Within r²SCAN, Al8 Fe7 (C2221) is found to have a density of 5.04 g/cm³, an energy above competing phases of 29 meV/atom, a cohesive energy of 4.31 eV/atom and a states at Fermi level of 0.49 per eV per atom.